First-principles data

rocksalt TaC, (001) biaxial strain, ε = -3% by LDA (remark: without LO-TO splitting) => highest zone-center phonon frequency 673 cm-1
Mg2ZnO3 in I4/mmm, (001) biaxial strain, ε = -0.8% by rigid-ion Morse (force field) => volume 9.3 Å³/atom
LiTaO3 in C2/c by PBE0@PBE => calculated band gap 6.81 eV; vs experiment: LiTaO3 (R3c): band gap 4.7 eV
MoPtS2Te2, nanosheet by r2SCAN => density of states within about 0.2 eV of the Fermi level 0.663 states/eV per atom
RuCo3Si8 in R-3m by PET-OMat-S (machine-learned potential) => elastic constant C44 68.67 GPa, Poisson's ratio (Hill average) 0.331, longitudinal speed of sound in a polycrystal 6.792 km/s, transverse speed of sound in a polycrystal 3.412 km/s, elastic Debye temperature 479.3 K
hexagonal La2O3 in P-3m1, +3% biaxial strain in the (0001) plane, other dimensions held by PW91 => calculated band gap 3.63 eV; vs experiment: unstrained La2O3 (P-3m1): band gap 6.0 eV
CuAlAsCl in R3m, (0001) biaxial strain, ε = -1.2% by HSE03 => calculated smallest direct gap 1.990 eV
GaAlNP in Pmm2 by LAK => calculated smallest direct gap 0.410 eV
Ga3Al4PAs6 in Cm, (100) biaxial strain, ε = +1% by PBE => volume 23.6 Å³/atom
CuAl4 in R-3m by MACE-MPA-0 (machine-learned potential) (remark: without LO-TO splitting) => highest zone-center phonon frequency 278 cm-1
Bi2O2BrI in P4mm by PBE+D3(BJ) => volume 22.7 Å³/atom
Pt2Pd2GeSi in Cm, +1.2% uniaxial strain along [010] by PBEsol => density of states within about 0.4 eV of the Fermi level 0.335 states/eV per atom, energy relative to the unstrained cell 0.856 meV/atom, uniaxial stress, positive in tension 1.230 GPa
Zn2Bi in P63/mmc by PET-OMAD-S (machine-learned potential) => volume 20.9 Å³/atom
SrBiFeMnO6 in R3, uniaxial strain ε = -1.5% along [0001] by PET-OMat-S (machine-learned potential) => energy relative to the unstrained cell 1.702 meV/atom, uniaxial stress, positive in tension -2.980 GPa
L10 CoPd, ferromagnetic (100) sheets with alternating magnetization by PBEsol => density of states within about 0.4 eV of the Fermi level 1.794 states/eV per atom, largest spin moment on one atom 1.863 μB; vs experiment: CoPd (phase not stated): ordered moment 1.97 μB (for Co, neutron diffraction)
Li2Cd5 in P4/mbm by r2SCAN => volume 20.7 Å³/atom